DFT results

Calculations on the Bi-Sn pair (Bi_Ge–Sn_Ge) in diamond-cubic Ge (space group Fd3̄m, no. 227) (at the measured lattice, charge +1, atom: Bi with 3 Ge at 2.67 to 2.68 Å and 1 Sn at 2.81 Å, part of the defect) with HSE06 ΔSCF on r2SCAN geometries (remark: such values missed their lab check, which had only other elements; one k-point can split like atoms by about 0.3 eV; the frozen core may make Bi's shifts too large) yield a core-level Bi 4f binding-energy shift (relative to Bi on Ge's site at charge +1) of -0.09 eV. With HSE06 ΔSCF on r2SCAN geometries, we obtain for the Bi-Bi pair (Bi_Si–Bi_Si) in diamond cubic Si (charge 0, atom: Bi with 6 Si at 2.59 to 3.16 Å and 1 Bi at 3.19 Å, part of the defect) (remark: such values missed their lab check, which had only other elements; one k-point can split like atoms by about 0.3 eV; the frozen core may make Bi's shifts too large) a core-level Bi 4f binding-energy shift (relative to Bi on Si's site at charge +1) of -0.97 eV.